Relaxed structures from a DFT study of a free-standing (10-10) film of 9 cation layers cut from α (corundum, R-3c) Ga2O3; indexed on a 5.0 × 5.0 × 13.4 Å cell, bare

They can include metastable forms, forms that only their symmetry keeps from distorting, and reference structures, such as a clean host or a free molecule. Many lattices were held, and may come from another functional. Learned potentials proposed many of the starting structures, and made any amorphous part.

A film (36 Ga and 54 O atoms), relaxed in r2SCAN+rVV10:
90
Lattice="4.9907 0 0 0 13.4373 0 0 0 27" pbc="T T F"
O 2.873 13.174 7.009
O 2.242 6.345 7.22
O 3.491 3.085 7.831
Ga 2.616 1.281 7.938
O 2.009 9.854 7.921
Ga 2.624 7.95 8.036
Ga 2.786 11.653 7.991
Ga 2.615 4.772 8.113
O 0.801 1.295 8.374
O 4.401 8.303 8.509
O 4.507 11.429 8.68
Ga 0.457 9.841 9.039
Ga 4.865 2.757 9.22
O 1.38 3.963 9.346
O 3.554 5.589 9.531
O 3.561 1.092 9.597
O 1.886 12.248 9.551
Ga 0.205 13.219 9.557
O 1.649 7.8 9.656
Ga 4.929 6.85 9.787
O 3.918 3.323 10.911
O 1.133 10.081 10.903
O 0.876 1.053 10.968
Ga 2.448 4.815 10.952
Ga 2.582 1.828 11.072
O 4.184 7.907 11.147
O 0.759 5.716 11.235
Ga 2.441 8.574 11.18
Ga 2.548 11.624 11.161
O 4.328 12.31 11.214
O 1.694 3.353 12.238
O 3.282 10.107 12.291
Ga 4.929 4.166 12.397
Ga 0.059 0.287 12.498
O 3.436 5.554 12.499
Ga 0.064 10.872 12.454
Ga 4.959 6.979 12.598
O 1.551 12.298 12.582
O 3.304 1.104 12.651
O 1.708 7.85 12.726
O 0.739 5.593 13.837
O 4.26 12.321 13.832
O 1.001 1.137 13.938
Ga 2.457 2.564 13.875
Ga 2.472 6.402 13.94
O 4.2 3.356 14.027
O 3.997 7.842 14.002
Ga 2.525 9.25 13.962
Ga 2.549 13.172 13.976
O 0.79 10.079 14.058
O 3.223 1.134 15.256
O 1.461 3.373 15.32
O 1.763 7.846 15.281
Ga 4.964 1.932 15.374
Ga 4.988 4.793 15.404
Ga 0.03 8.647 15.432
O 3.532 10.096 15.356
Ga 4.99 11.53 15.41
O 3.252 5.586 15.504
O 1.74 12.315 15.517
O 4.161 3.371 16.706
Ga 2.435 4.183 16.728
O 0.826 10.093 16.73
Ga 2.403 0.284 16.796
Ga 2.58 6.984 16.801
Ga 2.548 10.92 16.753
O 0.715 1.149 16.937
O 1.023 5.606 16.858
O 3.967 12.335 16.867
O 4.269 7.853 16.975
O 3.424 1.109 18.209
O 3.386 5.623 18.173
O 1.563 7.827 18.219
O 1.599 12.346 18.182
Ga 4.845 2.542 18.305
O 1.581 3.4 18.293
Ga 0.151 9.27 18.344
O 3.41 10.127 18.313
Ga 0.111 6.427 18.526
Ga 4.869 13.141 18.534
Ga 2.319 1.935 19.424
Ga 2.671 8.651 19.428
Ga 2.431 4.727 19.506
Ga 2.55 11.45 19.52
O 0.656 1.266 19.597
O 4.333 7.988 19.621
O 3.563 3.254 19.889
O 1.421 9.973 19.897
O 0.994 5.656 19.977
O 3.983 12.386 19.991

A film (36 Ga and 54 O atoms), relaxed in r2SCAN+rVV10:
90
Lattice="4.9907 0 0 0 13.4373 0 0 0 27.5" pbc="T T F"
O 2.866 13.17 7.002
O 2.249 6.346 7.25
O 3.49 3.09 7.842
Ga 2.616 1.281 7.928
O 2.007 9.842 7.942
Ga 2.781 11.648 7.984
Ga 2.616 4.774 8.142
Ga 2.622 7.944 8.078
O 0.801 1.297 8.362
O 4.399 8.304 8.557
O 4.507 11.43 8.662
Ga 0.452 9.848 9.053
Ga 4.868 2.753 9.228
O 1.377 3.964 9.368
O 1.877 12.234 9.543
Ga 0.2 13.214 9.541
O 3.561 1.087 9.585
O 3.549 5.595 9.567
O 1.654 7.782 9.702
Ga 4.925 6.854 9.836
O 0.874 1.051 10.947
O 3.914 3.322 10.921
O 1.124 10.072 10.916
Ga 2.443 4.821 10.984
Ga 2.58 1.829 11.054
O 4.181 7.903 11.203
Ga 2.433 8.56 11.233
Ga 2.539 11.606 11.151
O 4.319 12.29 11.196
O 0.75 5.712 11.281
O 1.687 3.354 12.237
O 3.261 10.097 12.327
Ga 4.923 4.172 12.413
Ga 0.062 0.282 12.476
O 3.421 5.557 12.547
Ga 0.047 10.857 12.45
O 3.308 1.091 12.618
O 1.538 12.289 12.559
Ga 4.947 6.975 12.658
O 1.698 7.847 12.784
O 4.265 12.302 13.809
O 1.015 1.14 13.903
Ga 2.457 2.564 13.855
O 0.722 5.597 13.894
Ga 2.553 13.153 13.927
O 4.189 3.366 14.029
Ga 2.46 6.393 14.01
Ga 2.507 9.237 14.029
O 3.979 7.83 14.071
O 0.77 10.068 14.076
O 3.27 1.138 15.176
Ga 4.98 1.988 15.331
O 1.461 3.385 15.306
O 1.739 7.834 15.354
O 3.524 10.077 15.432
Ga 0.032 11.474 15.357
Ga 4.975 4.812 15.477
Ga 0.002 8.609 15.521
O 1.781 12.274 15.481
O 3.231 5.583 15.586
Ga 2.496 0.303 16.671
O 4.161 3.339 16.736
O 0.798 1.086 16.772
Ga 2.413 4.134 16.77
O 0.83 10.046 16.785
Ga 2.546 10.923 16.841
O 4.015 12.317 16.805
O 0.985 5.639 16.924
Ga 2.523 6.949 16.912
O 4.189 7.888 17.079
O 3.464 1.057 18.118
O 1.611 12.282 18.089
Ga 0.054 13.362 18.073
O 1.514 3.372 18.24
O 3.352 5.527 18.307
O 1.535 7.814 18.351
Ga 0.108 9.244 18.402
Ga 4.793 2.644 18.48
O 3.445 10.312 18.545
Ga 0.063 6.356 18.679
O 0.673 1.154 19.463
Ga 2.331 4.472 19.537
Ga 2.645 8.73 19.506
O 4.281 7.99 19.696
Ga 2.32 11.591 19.674
Ga 2.516 1.236 19.752
O 3.45 2.961 19.938
O 1.333 10.01 19.953
O 0.934 5.476 20.056
O 2.994 13.026 20.498

A film (36 Ga and 54 O atoms), relaxed in r2SCAN+rVV10:
90
Lattice="4.9907 0 0 0 13.4373 0 0 0 27.5" pbc="T T F"
O 1.982 9.398 7.022
O 4.029 3.476 7.431
O 1.535 6.017 7.561
O 3.657 12.403 7.567
Ga 2.468 7.745 7.75
Ga 2.669 10.827 7.849
O 0.712 0.991 7.853
Ga 2.348 0.241 8.016
Ga 2.645 4.5 7.952
O 4.311 7.823 8.032
Ga 4.914 2.633 8.818
Ga 0.189 6.336 9.02
O 1.548 12.104 8.989
O 3.457 1.151 9.177
O 1.631 3.445 9.196
Ga 4.894 13.177 9.159
O 3.481 5.578 9.253
O 1.52 7.917 9.384
Ga 4.937 9.056 9.426
O 3.376 10.129 9.432
O 0.808 1.044 10.489
Ga 2.469 1.982 10.619
O 4.008 3.306 10.581
Ga 2.572 4.8 10.714
O 4.184 7.876 10.705
O 0.975 10.093 10.709
Ga 2.44 11.494 10.693
O 0.829 5.616 10.759
Ga 2.492 8.676 10.836
O 4.16 12.353 10.755
O 1.765 3.356 11.917
Ga 0.017 4.119 12.034
O 3.213 10.125 12.046
Ga 0.007 0.333 12.061
Ga 0.015 6.962 12.124
O 1.474 12.31 12.126
O 3.256 1.113 12.193
O 3.533 5.559 12.174
Ga 4.958 10.933 12.163
O 1.714 7.824 12.309
O 1.026 1.102 13.515
Ga 2.569 2.504 13.473
O 0.805 5.58 13.45
O 3.982 7.822 13.547
O 4.222 12.322 13.469
O 4.284 3.342 13.632
Ga 2.528 6.416 13.575
Ga 2.468 9.282 13.621
Ga 2.473 13.111 13.586
O 0.731 10.093 13.701
O 3.321 1.124 14.812
O 1.703 7.825 14.819
O 1.573 3.366 14.888
Ga 4.956 8.688 14.937
Ga 0.079 1.938 14.965
Ga 0.074 4.786 15.037
O 3.444 10.123 15.037
Ga 4.948 11.508 15.119
O 3.295 5.557 15.225
O 1.712 12.325 15.243
O 4.342 3.346 16.259
Ga 2.56 4.032 16.323
Ga 2.444 7.087 16.349
O 0.767 9.96 16.294
Ga 2.599 0.414 16.398
O 4.182 7.763 16.392
O 0.892 1.183 16.502
O 1.138 5.584 16.597
Ga 2.456 10.866 16.571
O 3.929 12.353 16.59
Ga 4.932 8.828 17.744
O 3.57 1.145 17.885
Ga 0.214 2.454 17.915
O 1.897 3.416 17.933
O 1.643 7.86 17.871
O 3.561 10.093 17.991
O 1.388 11.718 18.164
Ga 4.87 12.921 18.281
Ga 0.461 5.842 18.461
O 4.508 4.25 18.792
O 4.404 7.376 19.024
O 0.809 0.95 19.107
Ga 2.618 10.91 19.404
Ga 2.623 0.963 19.545
Ga 2.792 4.023 19.496
Ga 2.625 7.724 19.486
O 2.012 5.813 19.582
O 3.498 12.599 19.672
O 2.237 9.335 20.291
O 2.884 2.503 20.478

A film (36 Ga and 54 O atoms), relaxed in r2SCAN+rVV10:
90
Lattice="4.9907 0 0 0 13.4373 0 0 0 26.9" pbc="T T F"
O 2.127 9.336 6.997
O 2.674 2.727 7.204
O 1.42 5.982 7.84
Ga 2.373 7.747 7.877
Ga 2.348 1.086 8.005
Ga 2.234 10.836 7.992
O 2.99 12.617 7.97
Ga 2.299 4.285 8.102
O 4.188 7.842 8.278
O 0.55 0.8 8.378
O 0.479 11.095 8.603
Ga 4.576 12.72 9.058
O 3.534 5.201 9.263
Ga 0.05 6.419 9.253
O 1.41 8.049 9.502
Ga 4.881 9.352 9.457
O 3.351 1.255 9.59
O 1.468 3.441 9.605
O 3.123 10.234 9.642
Ga 0 2.235 9.701
O 4.152 7.935 10.842
Ga 2.525 4.796 10.878
O 4.149 12.398 10.944
O 0.834 1.145 10.985
O 3.98 3.299 11.035
O 0.81 5.71 10.964
Ga 2.423 8.645 10.975
Ga 2.487 1.981 11.11
O 0.969 10.112 11.057
Ga 2.551 11.38 11.13
O 1.741 3.421 12.3
O 3.495 5.613 12.341
Ga 4.966 7.035 12.299
O 3.289 10.082 12.342
Ga 4.976 0.263 12.373
Ga 4.977 4.187 12.412
O 1.499 12.304 12.415
O 1.716 7.844 12.549
Ga 0.042 10.852 12.516
O 3.258 1.1 12.606
O 0.749 5.595 13.686
O 4.232 12.296 13.708
Ga 2.49 6.409 13.793
O 4.023 7.821 13.833
O 0.959 1.107 13.862
Ga 2.473 2.544 13.877
Ga 2.524 9.205 13.88
Ga 2.485 13.172 13.859
O 4.209 3.367 14.008
O 0.804 10.061 14.059
O 3.212 1.117 15.185
O 1.771 7.819 15.154
Ga 4.961 1.919 15.313
O 1.46 3.363 15.276
Ga 0.011 4.8 15.299
Ga 0.025 8.614 15.309
O 3.532 10.071 15.28
O 3.256 5.582 15.383
Ga 4.977 11.511 15.354
O 1.727 12.303 15.418
O 4.162 3.361 16.645
Ga 2.395 0.264 16.718
Ga 2.451 4.185 16.657
Ga 2.587 6.973 16.684
O 0.826 10.082 16.662
Ga 2.541 10.894 16.663
O 1.029 5.604 16.754
O 3.952 12.323 16.779
O 0.707 1.126 16.873
O 4.275 7.833 16.859
O 3.418 1.097 18.134
O 3.387 5.609 18.071
O 1.571 7.816 18.105
O 1.595 12.336 18.1
Ga 4.836 2.545 18.242
O 1.577 3.398 18.219
O 3.412 10.111 18.224
Ga 0.157 9.265 18.256
Ga 0.116 6.42 18.417
Ga 4.87 13.144 18.456
Ga 2.313 1.933 19.341
Ga 2.674 8.632 19.324
Ga 2.433 4.726 19.419
Ga 2.554 11.434 19.431
O 0.65 1.266 19.527
O 4.337 7.97 19.513
O 3.562 3.252 19.808
O 1.426 9.952 19.807
O 1 5.666 19.879
O 3.989 12.366 19.903

A film (36 Ga and 54 O atoms), relaxed in r2SCAN+rVV10:
90
Lattice="4.9907 0 0 0 13.4373 0 0 0 26.6" pbc="T T F"
O 2.999 2.668 7.012
O 0.964 10.194 7.448
O 1.343 5.685 7.554
O 3.464 12.731 7.558
Ga 2.524 1.017 7.754
Ga 2.324 4.102 7.837
O 4.294 7.703 7.835
O 0.68 1.097 8.038
Ga 2.656 6.96 8.008
Ga 2.354 11.214 7.959
Ga 0.089 9.335 8.834
O 3.452 5.378 8.969
Ga 4.809 13.042 9.014
Ga 0.115 6.449 9.125
O 1.555 7.875 9.173
O 3.376 10.164 9.202
O 1.527 12.304 9.254
O 3.468 1.201 9.388
Ga 0.056 2.329 9.428
O 1.611 3.411 9.422
O 4.214 7.791 10.461
Ga 2.552 8.727 10.611
O 1.015 10.036 10.594
O 0.808 1.168 10.723
O 4.012 3.368 10.708
Ga 2.547 4.774 10.671
O 0.839 5.644 10.724
Ga 2.444 11.54 10.718
O 4.179 12.35 10.748
Ga 2.5 1.961 10.838
O 3.267 10.088 11.927
O 1.77 3.408 12.042
Ga 0.023 7.061 12.024
Ga 0.024 10.849 12.048
Ga 4.985 0.252 12.143
O 3.528 5.605 12.078
Ga 0.019 4.2 12.159
O 1.773 7.846 12.187
O 1.479 12.296 12.168
O 3.268 1.116 12.332
O 0.777 5.614 13.404
O 4.206 12.303 13.416
Ga 2.517 6.446 13.495
O 4.04 7.846 13.499
Ga 2.513 9.244 13.505
O 0.972 1.115 13.599
Ga 2.494 2.537 13.621
Ga 2.486 13.157 13.578
O 4.231 3.372 13.726
O 0.779 10.071 13.66
O 1.783 7.843 14.818
O 3.224 1.13 14.908
O 3.521 10.08 14.93
Ga 4.974 1.928 15.046
O 1.477 3.378 15.001
Ga 0.029 4.817 15.02
Ga 0.032 8.646 14.969
Ga 4.972 11.516 15
O 3.275 5.602 15.086
O 1.719 12.307 15.126
O 0.826 10.085 16.312
Ga 2.546 10.897 16.331
Ga 2.408 0.26 16.432
O 4.18 3.375 16.362
Ga 2.471 4.209 16.377
Ga 2.598 7.001 16.362
O 1.047 5.624 16.461
O 4.285 7.856 16.524
O 3.958 12.324 16.462
O 0.721 1.131 16.596
O 3.43 1.104 17.846
O 3.404 5.621 17.773
O 1.577 7.829 17.782
O 1.602 12.338 17.793
O 1.59 3.415 17.936
Ga 0.155 9.265 17.91
O 3.412 10.113 17.893
Ga 4.851 2.553 17.963
Ga 0.134 6.428 18.121
Ga 4.882 13.147 18.146
Ga 2.677 8.64 19.008
Ga 2.327 1.942 19.053
Ga 2.455 4.741 19.13
Ga 2.565 11.434 19.113
O 0.666 1.272 19.241
O 4.343 7.979 19.186
O 3.578 3.262 19.521
O 1.432 9.957 19.486
O 1.029 5.695 19.586
O 4.004 12.358 19.588
